Calculated properties

formula, symmetry, theory, result
monoclinic cadmium chromate, C2/m, DFT (r2SCAN), nearest neighbours (Cr–O) 1.61 Å; nearest neighbours (Cd–O) 2.22 Å
orthorhombic PdIn3, Pnma, DFT (r2SCAN), interband ε2 (0.5 eV) 83; interband ε2 (0.75 eV) 72; interband ε2 (1 eV) 59; interband ε2 (1.25 eV) 52; interband ε2 (1.5 eV) 42; interband ε2 (2 eV) 27